Simulation summary

formula & space group & case & functional & result \\
\hline
ZnGeP2 & P-4m2, tetragonal & substitutional Si impurity at the P site (Si_P), 1 in 16 & DFT-PBEsol & a-axis length 3.807 Å; c lattice constant 5.467 Å; average of the 4 shortest interatomic distances from the doping site 2.365 Å; atomic volume change ΔΩ/Ω0 0.379 % \\
tetragonal perovskite BaPbO3 & - & substitutional F impurity at the O site (F_O) (6-fold site), 8.33% F & DFT-PBEsol & a-axis length 6.023 Å; c lattice constant 8.857 Å; average of the 2 shortest interatomic distances from the doping site 2.313 Å; atomic volume change ΔΩ/Ω0 2.682 % \\